First-principles data

Crystal & Case & Theory & Remark & Result \\
\hline
gaseous HfCl2(NH3) & name: amminedichlorohafnium & ωB97M-V//ωB97X-D3(BJ) & - & Hf 5d share of the extra electron's orbital in the relaxed anion 84 %; Hf 6s share of the extra electron's orbital in the relaxed anion 5 %; share of the extra electron's orbital in the relaxed anion that lies outside the free atoms' occupied shells 9 %; root-mean-square radius of the extra electron's orbital in the relaxed anion 1.6 Å \\
gaseous Hf(CF3)(OMe)3 & name: trimethoxo(trifluoromethyl)hafnium & ωB97M-V//ωB97X-D3(BJ) & the ion is at best metastable & Hf 5d share of the extra electron's orbital in the relaxed anion 59 %; Hf 6s share of the extra electron's orbital in the relaxed anion 29 %; share of the extra electron's orbital in the relaxed anion that lies outside the free atoms' occupied shells 5 %; root-mean-square radius of the extra electron's orbital in the relaxed anion 1.9 Å \\
gaseous HfCpH & name: (cyclopentadienyl)hydridohafnium & ωB97M-V//ωB97X-D3(BJ) & - & Hf 5d share of the extra electron's orbital in the relaxed anion 76 %; C 2p share of the extra electron's orbital in the relaxed anion 12 %; Hf 6s share of the extra electron's orbital in the relaxed anion 8 %; root-mean-square radius of the extra electron's orbital in the relaxed anion 1.8 Å \\